Computed values

r2SCAN+rVV10 gives the Mn(Cu) defect in tetragonal BeCu₂SiTe₄ (I-42m, No. 121) (1 in every 8 substituted) (remark: doubtful: the moment doesn't fit the electron count, so bands are partly filled on this k-mesh) a total magnetic moment per cell of 4.371 μB and a maximum local spin moment of 4.267 μB.